Calculated properties

Task: estimate the PBEsol ΔSCF on r²SCAN+rVV10 geometries result for a surface Zr atom (bonded to 6 O, and to O of the adsorbate; 1.1 Å below the adsorbate-free surface's top heavy atom) beside reacted acetic acid (split into C2H3O2 (on Zr) and H (on O)) on hydroxylated monoclinic ZrO2(001), with 7.5 bridging OH per nm² (coverage 0.93 per nm²) (remark: its lab check passed, but had no case like this; its calibration, in a metal, may not carry over; other products may be lower; less sure for a transition metal in a compound).
Answer: Zr 3d5/2 binding energy (referenced to the vacuum level of the adsorbate-free surface, calibrated to one measured line) 186.56 eV